Simulation summary

transition state for diffusion of O into the Si-terminated C54-TiSi2(111) surface, axes a < b < c, the most weakly bound atom of an adsorbed layer of 4.4 O atoms/nm² (3 per cell), with the others left on the surface, between its most stable site up to 2.15 Å deep and that 2.15 to 4.3 Å deep by rev-vdW-DF2 (remark: the clean surface is partly reconstructed) -> largest shift in a host atom's position caused by all oxygen atoms in the cell 1.09 Å, total strain energy of the substrate in the simulation cell, arising from all its O atoms 2.55 eV
TaAl3 (I4/mmm), cleavage on the (001) plane, D022 structure, cut between atomic planes 2.12 Å apart, with Al outermost on one side and Ta and Al on the other by r2SCAN meta-GGA -> surface broken bond density Db 54.5 per nm², elastic stiffness C′_33 (x′_3 along the plane normal) 303 GPa
the gas-phase dissociative electron attachment e⁻ + CF2Cl → CFCl + F⁻ by ωB97M-V//ωB97X-D3(BJ) (remark: not checked against measurements) -> reaction threshold energy from thermochemistry at 0 K 0.58 eV
gas-phase reaction Sn(iPr-fmd)2 → Sn(iPr-fmd) + iPr-fmd, iPr-fmd: N,N'-diisopropylformamidinato by r²SCAN-D4//PBE0-D3(BJ) (remark: not checked against measurements) -> DH_298 (bond dissociation enthalpy) 286.4 kJ mol⁻¹
Ag in place of one Rh atom 2.2 Å below the Rh(111) surface by r²SCAN+rVV10 on rescaled rev-vdW-DF2 geometries (remark: the same calculation in rev-vdW-DF2 missed its lab check on pure metals; the slab may have a lower magnetic state) -> substitutional formation energy E_form (Ag supplied by solid silver, Rh removed to solid rhodium) 1.14 eV, solute segregation energy (zero at the corresponding site 4.3 Å deep, negative where this site is more stable) -0.10 eV
cubic Ag-Sc-Al compound Ag2ScAl (Fm-3m), geometry optimized at the r²SCAN level by LAK -> vF (Fermi-surface average) 6.62 ×10⁵ m/s
W self-diffusion along the Σ17 (530)[001] symmetric tilt grain boundary in bcc W by r2SCAN meta-GGA (remark: this method missed its lab check) -> vacancy formation energy of W 1.49 eV, W self-interstitial formation energy 1.76 eV
InGaZnO4 with an amorphous structure, O atom (bonded to 1 In and 2 Zn; 3.48 Å from the defect) at an O vacancy (charge 0; the missing O was bonded to 2 In and 2 Zn; nearest metals In at 1.7 Å, Zn at 1.8 Å, In at 2.4 Å, Ga at 3.0 Å and Zn at 3.5 Å) by LAK on r²SCAN geometries (remark: such values missed their lab check; a learned potential made the glass; includes a lasting rearrangement of the glass) -> ¹⁷O quadrupole coupling C_Q (eQV_zz/h) 4.04 MHz
bare monoclinic HfO2(-111), reaction Hf* + iPrOH(g) → Hf(OiPr)* + H* (on O) at a top Hf atom (originally bonded to 6 O), 1.31 nm² cell by r²SCAN+rVV10 (remark: not checked against measurements) -> energy of reaction for ligand uptake -1.99 eV
CH3CHCH2 adsorbed at the Ru/Si-terminated (110) face of CsCl-type RuSi by r²SCAN+rVV10//rev-vdW-DF2 (remark: the same calculation in rev-vdW-DF2 missed its lab check on binding energies) -> harmonic Gibbs free energy of adsorption at 10 Pa and 200 °C 0.28 eV, harmonic Gibbs free energy of adsorption at 10 Pa and 300 °C 0.54 eV, harmonic Gibbs free energy of adsorption at 10 Pa and 400 °C 0.80 eV
gaseous CF3CF2CHF2, name: 1,1,1,2,2,3,3-heptafluoropropane by binary-encounter-Bethe (BEB) theory on Hartree-Fock orbitals with an ωB97M-V threshold (remark: not checked against measurements; its ionization threshold is unsure) -> σ_ion (total, electron impact, 200 eV) 10.0 Å², σ_ion (total, electron impact, 500 eV) 6.81 Å², σ_ion (total, electron impact, 1000 eV) 4.40 Å²
Ge–H bond scission by HF(aq) in the GeH2(SiH3)–H cluster model of SiGe, reactants plus 3 explicit H2O, etchant conc. 1 M, direct non-adduct route by B3LYP-D4/C-PCM (remark: this method missed its lab check; ωB97M-V's barriers for Ge and SiGe are far above those from measured etch rates) -> ΔG(lower → upper point) at T = 25 °C using the barrier-determining pair from ωB97M-V 145.6 kJ mol⁻¹
sinoite (disilicon dinitride oxide), Pt_i center by r2SCAN meta-GGA -> minimum Pt–N interatomic distance in charge state +2 2.11 Å, minimum Pt–N interatomic distance in charge state +1 2.27 Å, minimum Pt–N interatomic distance in charge state 0 2.10 Å, minimum Pt–Si interatomic distance in charge state -2 2.39 Å, minimum Pt–Si interatomic distance in charge state -4 2.42 Å
formation of [Ce(C6H4O2)(H2O)7]⁺ and H2O from [Ce(H2O)8]³⁺ and C6H4O2²⁻ in aqueous solution, ligand, in any protonation state: catecholate by PBE0-D3(BJ)/SMD//B3LYP-D4 with no outer waters (remark: the same calculation in ωB97M-V/SMD missed its lab check; the method's mean absolute error on like measurements is 8.8 log units) -> lg K for complex formation at 25 °C 24.1
the aqueous equilibrium [Hg(NH3)3(H2O)2]²⁺ + NH3 ⇌ [Hg(NH3)4]²⁺ + 2 H2O by ωB97M-V/SMD//B3LYP-D4 with 12 explicit outer waters plus a DLPNO-CCSD(T) correction found without them (remark: the same calculation in ωB97M-V/SMD missed its lab check; the method's mean absolute error on like measurements is 2.3 log units) -> lg K for complex formation at 25 °C 2.6
Cu2O(100) model of the Cu native oxide, with 5.6 bridging OH sites per nm², reaction [C2H3O2]* + Ru(tmm)(CO)3 → [C2H3O2]Ru(tmm)(CO)2* + CO (Ru(tmm)(CO)3 = tricarbonyl(trimethylenemethane)ruthenium) at a full inhibitor layer of acetic acid (bound by AcOH + OH* → C2H3O2* + H2O; 5.6 per nm²), less one molecule per cell,, surface cell area 1.43 nm², p = 10 Pa by transition-state theory on r²SCAN+rVV10 (remark: not checked against measurements; an unconfirmed saddle; with estimated vibrations) -> log10 of the net rate per site in s⁻¹ at 150 °C, for this reaction in the absence of competing ones -17.9, log10 of the net rate per site in s⁻¹ at 250 °C, for this reaction in the absence of competing ones -14.8, log10 of the net rate per site in s⁻¹ at 350 °C, for this reaction in the absence of competing ones -12.6
wurtzite CoO(0001) with 5.7 bridging OH per nm² (a model of cobalt's native oxide), reaction [C4H9S]* + MoCl5 → Cl* + [C4H9S]MoCl4 at a full inhibitor layer of butanethiol (bound by BuSH + OH* → C4H9S* + H2O; 5.7 per nm²), less one molecule per cell,, 1.40 nm² cell, gas at 10 Pa by transition-state theory on r²SCAN+rVV10 (remark: not checked against measurements; from a constrained structure, not a true saddle; in the adsorbed product the ligand only bridges to the surface; its electronic state is in doubt; other bonds change too; the top may be a constrained point on the way into the layer; with estimated vibrations) -> log10 of the backward rate constant (s⁻¹) at 400 °C 2.8
Si(100)-(2×1):F with F–Si–Si–F dimers, surface Si atom (bonded to 2 F and 2 Si; 1.5 Å below the adsorbate-free surface's top heavy atom) beside reacted GaMe3 (split into C2H6Ga (on Si) and CH3 (on Si)), surface concentration Γ = 0.85 nm⁻² by r²SCAN+rVV10 (remark: other products may be lower) -> shortest Si-F bond distance 1.60 Å, length of the longest silicon–fluorine bond 1.63 Å, Si-Si bond distance 2.34 Å
NH3 adsorbed on a free monolayer of MoSe2, coverage 0.66 per nm², intact by rev-vdW-DF2//r²SCAN+rVV10 (remark: not checked against measurements) -> binding energy to the surface (negative if bound) -0.16 eV
protonolysis reaction GaF3(g) + HCl(g) → GaClF2(g) + HF(g) by PBE0-D3(BJ)//ωB97X-D3(BJ) -> enthalpy change of the reaction at 298 K -37.4 kJ mol⁻¹
dangling bond on a Si atom with two Si-Ge bonds and one Si-Si bond near the interface of a HfO2/SiO2 gate stack on Si0.75Ge0.25(001) pseudomorphically strained to Si, 0.6 Å into Si0.75Ge0.25 from interface 4, the lower-side (001) Si0.75Ge0.25–SiO2 interface by HISS (remark: one site in one model; the same calculation in HSE06 failed its lab check on Si and SiC) -> thermodynamic charge transition level ε(0/-1) referenced to the Si0.75Ge0.25 valence band maximum 0.81 eV
otherwise clean Si(001)-2×1, with one P atom just under the site, reaction SiH2Cl* → SiH2* + Cl* (decomposition of an adsorbed fragment; the group's Cl moves to a surface Si atom that is three or more bonds from its site, and its Si atom bonds to a surface Si atom that is two bonds from its site) at the two atoms of one dimer (Si-SiH2Cl and Si-Cl), 2.36 nm² cell by rev-vdW-DF2//r²SCAN+rVV10 (remark: r2SCAN+rVV10 missed its lab check on barriers; a state with two lone dangling bonds may have a lower, spin-polarized form) -> activation energy barrier (Ea) 0.40 eV
initially bare Al(100), after adsorbing 0.8 F per nm², 1.27 nm² cell by r²SCAN+rVV10 (remark: from a provisional projection) -> ⟨ICOHP⟩ of F–Al bonds, added F bound to 2 Al -4.26 eV, mean ICOBI per F–Al bond, added F with 2 Al neighbors 0.34
orthorhombic lead(II) zirconate, Ba_Zr center by r2SCAN meta-GGA (remark: this charge state isn't settled) -> minimum Ba–O interatomic distance in charge state +4 2.50 Å, distance of the Ba atom from the lattice site, charge +4 0.37 Å, minimum Ba–O interatomic distance in charge state +2 2.50 Å, distance of the Ba atom from the lattice site, charge +2 0.40 Å, minimum Ba–O interatomic distance in charge state 0 2.49 Å, distance of the Ba atom from the lattice site, charge 0 0.44 Å